DFT results

Calculations on an O atom (bonded to 1 In, 1 Ga and 1 Zn; 3.72 Å from the defect) at an O vacancy (charge 0; the missing O was bonded to 1 In, 1 Ga and 1 Zn; nearest metals Zn at 1.6 Å, Ga at 1.9 Å, In at 1.9 Å, Ga at 2.6 Å and Ga at 3.0 Å) in amorphous InGaZnO$_4$ with LAK on r²SCAN geometries (remark: such values missed their lab check; a learned potential made the glass) yield a ¹⁷O C_Q of 3.95 MHz.